Calculated properties

When AgAlS2 in Pna21 is calculated with optB88-vdW, the effective mass of electrons is 0.22 mₑ.

When Br4NbOTl in C2 is calculated with r2SCAN+rVV10, the effective mass of electrons is 0.93 mₑ.

We ran BEEF-vdW on C8H2Cl4O4 in C2/m (under 1.5 GPa) and found that its effective mass of electrons is 2.51 mₑ.

We ran PBEsol on CaCs2Mn2Te4 in C2/m (ε_biax = +2.4% in the (010) plane, all other strains zero) (remark: doubtful) and found that its effective mass of electrons is 3.57 mₑ.

When F6In2Ti in P-3m1 is calculated with WC (remark: doubtful), the effective mass of electrons is 4.87 mₑ.

When CO2-III (under 4 GPa) is calculated with rVV10, the effective mass of electrons is 1.29 mₑ.

We ran LDA on F6LiNRb2 in Fm-3m and found that its effective mass of electrons is 1.78 mₑ.

We ran BEEF-vdW on C13H17F2N5O2Pt in P-1 (remark: doubtful) and found that its effective mass of electrons is 3.55 mₑ.

When C10H9BrClNO2 in P21 (under 2 GPa) is calculated with LDA, the effective mass of electrons is 2.89 mₑ.

When C5H3Cl2HgI2P in C2/c is calculated with r2SCAN+D3(BJ)+SOC, the effective mass of electrons is 1.23 mₑ.

When OZn in P3m1 is calculated with LDA, the effective mass of electrons is 0.13 mₑ. Measurements on OZn (P63mc) find an electron mass of 0.28 m_e (density-of-states).

When Ga3B2As4Sb in Cm is calculated with r2SCAN (remark: doubtful), the effective mass of electrons is 0.30 mₑ.

We ran PBEsol on GeHfO4 in Cmmm and found that its effective mass of electrons is 0.34 mₑ.

We ran rVV10 on CdI2-type I2Yb (remark: doubtful: two programs disagree under rVV10) and found that its effective mass of electrons is 0.50 mₑ.

We ran r2SCAN+D4 on C4Cl2F6Te in C2/c (remark: doubtful) and found that its effective mass of electrons is 3.88 mₑ.

When Ag3AsS4 in Pmn21 is calculated with MS-B86bl, the effective mass of electrons is 0.16 mₑ.

We ran r2SCAN+D3(BJ) on C16H12O2Se9 in P-1 (remark: doubtful) and found that its effective mass of electrons is 7.01 mₑ.

We ran LDA on CaO8SrZr3 in Cm and found that its effective mass of electrons is 1.13 mₑ.

We ran LDA on AgZnGaS3 in Cm (-1% biaxial strain in the (001) plane) and found that its effective mass of electrons is 0.13 mₑ.

When Cs4Ag2PAs in Amm2 (-1.6% biaxial strain in the (100) plane) is calculated with PBEsol (remark: doubtful), the effective mass of electrons is 0.37 mₑ.

We ran TASK on Br2CaClRb in Cmcm and found that its effective mass of electrons is 0.93 mₑ.

We ran PBEsol on Li2CdSiS2Se2 in Cc (-1.5% biaxial strain in the (001) plane) and found that its effective mass of electrons is 0.22 mₑ.

We ran vdW-DF2 on Ca2O4Pt in Cmmm (under 6 GPa) and found that its effective mass of electrons is 1.07 mₑ.

When C7H9NO2S in P1 (under 2 GPa) is calculated with TASK (remark: doubtful), the effective mass of electrons is 2.50 mₑ.

When C6H10INO2 in P-1 (under 4 GPa) is calculated with LDA, the effective mass of electrons is 2.63 mₑ.

When cubic KO3Ta is calculated with rev-vdW-DF2, the effective mass of electrons is 0.39 mₑ. When it is measured, the electron mass is 0.69 m_e (perovskite).

We ran rVV10 on TiSHI in R3m and found that its effective mass of electrons is 1.33 mₑ.

When Ba2MoO5 in I4mm is calculated with r2SCAN, the effective mass of electrons is 2.58 mₑ.

When C18H14O2S2 in P-1 (under 4 GPa) is calculated with optB88-vdW (remark: doubtful), the effective mass of electrons is 0.82 mₑ.

When Be2Cd3SSe4 in I-4m2 ((001) in-plane biaxial strain of -1.5%) is calculated with OFR2, the effective mass of electrons is 0.14 mₑ.

We ran r2SCAN on Ba2H3N3Sr4 in C2/m (ε_biax = +1.5% in the (010) plane, all other strains zero) and found that its effective mass of electrons is 0.61 mₑ.

We ran PBEsol on AsCaO6Sb in P312 and found that its effective mass of electrons is 0.42 mₑ.